- Pt3Ge(101) deposited on AlF3(0001): r2SCAN+rVV10 (remark: this method failed a lab check: work of separation) work of separation per unit area 0.49 J/m²
- Ti3Zr on amorphous ZrO2: r²SCAN (remark: a learned potential made the glass) separated-electrode WF 3.547 eV, unrelaxed W_sep 4.799 J/m²
- Ba3V2O8(0001)/Al5C3N(0001) interface: r2SCAN+rVV10 with HSE06 band edges valence band offset Ev(Ba3V2O8) − Ev(Al5C3N) -3.18 eV, conduction band offset Ec(Ba3V2O8) − Ec(Al5C3N) -0.14 eV
- As2Te3(100)/LiH(100) interface: r2SCAN+rVV10 with HSE06 band edges valence band offset Ev(As2Te3) − Ev(LiH) 0.60 eV, conduction band offset Ec(As2Te3) − Ec(LiH) -2.70 eV
- RhGe/3C-SiC(110) interface: r2SCAN with HSE06 band edges (remark: this method failed its lab check) n-SBH 0.80 eV, p-SBH 1.42 eV
- rhombohedral InSe(0001) with a V2GaC(0001) overlayer: r2SCAN+rVV10 with HSE06 band edges (remark: this method failed a lab check: a barrier's change between two metals on one substrate) n-SBH 0.63 eV, p-SBH 0.49 eV
- hexagonal Co(0001) deposited on ZnO(0001)A: r2SCAN+rVV10 (remark: this method failed a lab check: work of separation) work of separation per unit area 2.35 J/m²
- Im-3m Ra(100) on I-42d SiO2(100): r2SCAN+rVV10 with HSE06 band edges (remark: this method failed a lab check: a barrier's change between two metals on one substrate) n-SBH 1.18 eV, p-SBH 6.64 eV
- Pb(100) deposited on Ni2Si(001): r2SCAN+rVV10 work of separation per unit area 2.03 J/m², shortest interatomic distance across the interface 2.55 Å, ΔΦ (Pb relative to Ni2Si) -0.93 eV
- LaSb(100) deposited on BeTe(100): r2SCAN+rVV10 (remark: this method failed a lab check: work of separation) work of separation per unit area 0.76 J/m²
- Sc3Si5/Si(001) interface, with interfacial Bi: r²SCAN interfacial energy γ 0.99 J/m²
- SnO(001) deposited on SiC(100) [F-43m]: r2SCAN+rVV10 shortest interatomic distance across the interface 2.01 Å